Simulation summary

B10 C10 Ir5 Li14 (0001) [R-3m] by r²SCAN+D4 → surface energy 0.22 J/m²
TaNb2Ni9 [I4/mmm], (112) surface, no spin by r2SCAN → surface energy 2.78 J/m²
Ac1 Br1 S1 (0001) [R-3m] by r²SCAN+rVV10 → surface energy 0.19 J/m²
Zr6Ru6OsAl [R-3], (41-50) surface by r2SCAN → surface energy 2.55 J/m²